First-principles data

[r2SCAN] C15 ScAl2 [Fd-3m], Zr substituting for Sc, 1 in 8: ΔE_sub = -0.23 eV
[PBEsol] β-lithium aluminide (110), film thickness 11.2 Å: surface energy per unit area = 0.82 J m⁻²
[PBE+D3] w-indium nitride (10-10), film thickness 15.5 Å (remark: doubtful: it includes the strain energy of another functional's geometry): surface energy per unit area = 1.41 J m⁻²
[PBEsol] Pb3C2Ge [P3m1], (11-20) surface, 4.0 Å film: ionization potential = 4.66 eV
[rev-vdW-DF2] Bi2OS2 [P4/nmm]: volume = 22.0 Å³/atom
[LDA] NiPtGeSi [Pmc2_1]: density of states within about 0.2 eV of the Fermi energy = 0.279 states/eV per atom
[r2SCAN+D3(BJ)] Mo2S3Se [Pmm2], neutral selenium interstitial, supercell size: 24 atoms: greatest distance moved by any host atom = 1.011 Å
[rev-vdW-DF2] Fe2SSe [P4mm], 2D sheet, 3L (remark: doubtful): cleavage energy Ecl = 0.41 J m⁻²
[r2SCAN+D3(BJ)] MgSn3O4 [I4mm], sheet, 2 layers (remark: doubtful): E_vac − E_CBM = 3.71 eV
[PW91] ZnMg5O6 (100) [C2/m], film thickness 13.6 Å: E_vac − E_CBM = 2.41 eV
[B3LYP] NbTaO5 [Pm], nitrogen replacing oxygen (site 3 of 5), x_N = 20% (remark: doubtful: the moment doesn't fit the electron count, so bands are partly filled on this k-mesh): calculated electronic gap between occupied and empty levels = 0.000 eV, total magnetic moment per cell = 0.875 μ_B, largest atomic spin magnetic moment = 0.520 μ_B
[TPSS] SnHfO4 [P-42_1m] (remark: doubtful: it includes the strain energy of another functional's geometry): formation energy per atom = -2.61 eV/atom
[r2SCAN] RuSeTe (100) [Pmn2_1], film thickness 7.9 Å: E_vac − E_CBM = 4.85 eV
[MEAM (force field)] Ni7Co2Fe2Mn [P2/m]: bulk modulus = 188 GPa
[PBE0@PBE] BiSbSeTe2 [R3m], 2D sheet, 2L (remark: doubtful): ionization potential = 4.95 eV
[PBE] Mg3SbAs [C2/m] (remark: doubtful): me* = 0.25 m₀